Calculated properties

| compound | symmetry | case | theory | remark | result |
|---|---|---|---|---|---|
| Al3GaP4 | Cm | - | PBEsol | - | volume 20.4 Å³/atom |
| SrCrO4 | P2_1/c | (0 0 1) face, 3.4 Å film | PBEsol | doubtful | surface energy per unit area 0.33 J m-2 |
| Sc2AlIn3N6 | P1 | - | MACE-MPA-0 (machine-learned potential) | - | polycrystalline transverse sound velocity 3.115 km s⁻¹; Debye temperature derived from elastic moduli 425.3 K |
| Zr3TiCo4Sb4 | P-43m | - | PBEsol | - | polycrystalline longitudinal sound velocity 5.690 km s⁻¹; polycrystalline transverse sound velocity 3.217 km s⁻¹; Debye temperature derived from elastic moduli 408.1 K |
| W2Cr2CN | P4mm | - | PBE | - | unit-cell parameter a 2.986 angstrom; c 7.324 angstrom |
| In4GaSc3N8 | P3m1 | neutral N vacancy (V_N) (site 7 of 8), 48-atom cell, from the pure elements | PET-OMAD-S (machine-learned potential) | - | defect formation enthalpy ΔHf 3.76 eV |
| BiGaTe3 | C2/m | - | MACE-MPA-0 (machine-learned potential) | - | volume 31.9 Å³/atom |
| ScCd3 | - | film, in (0001) orientation,, about 10 Å thick, with Zn for the outermost Cd | PBEsol | - | WF 3.91 eV |